Computed values

Crystal & System & Functional & Remark & Result \\
\hline
amorphous indium-gallium oxide (3:1 In:Ga) & In atom (bonded to 6 O at 2.11 to 2.34 Å), defect-free, melt-quenched sample 8 & r2SCAN & such values missed their lab check, which had only other elements; a learned potential made the glass & C_Q (e²qQ/h) of ¹¹⁵In 188 MHz; EFG asymmetry parameter η 0.29 \\
amorphous In2O3 & In atom (bonded to 6 O at 2.06 to 2.51 Å), defect-free, quenched sample 6 & HSE06 on r2SCAN geometries & such values missed their lab check, which had only other elements; a learned potential made the glass; the sign means little, as η is near 1 & C_Q (e²qQ/h) of ¹¹⁵In -249 MHz \\
amorphous In-Zn oxide (In:Zn = 5:1) & In atom (bonded to 6 O; to 5 O without the defect; 2.73 Å from the defect) at an O vacancy (charge +2; the missing O was bonded to 3 In and 1 Zn; nearest metals In at 2.2 Å, In at 2.3 Å, Zn at 2.7 Å, In at 2.7 Å and In at 3.4 Å) & LAK on r2SCAN geometries & such values missed their lab check, which had only other elements; a learned potential made the glass & C_Q (e²qQ/h) of ¹¹⁵In 272 MHz \\
non-crystalline In–Ga–Zn oxide with [In]:[Ga]:[Zn] = 3:2:1 & In atom (with a share of the trapped electrons; neighbours O at 2.15, 2.18 and 2.33 Å; nearest metal In at 3.02 Å; 4.11 Å from the defect) at an O vacancy holding one H (charge -1; as H on metal; the missing O was bonded to 1 In, 1 Ga and 2 Zn; nearest metals Ga at 1.8 Å, Zn at 2.1 Å, In at 2.4 Å, Zn at 2.7 Å and Ga at 3.2 Å) & LAK on r2SCAN geometries & such values missed their lab check, which had only other elements; a learned potential made the glass; it may ionize in a larger cell; metals trap two of the electrons, and in HSE06 such forms are almost never as stable as charge +1; the sign means little, as η is near 1 & C_Q (e²qQ/h) of ¹¹⁵In 221 MHz; EFG asymmetry parameter η 0.90 \\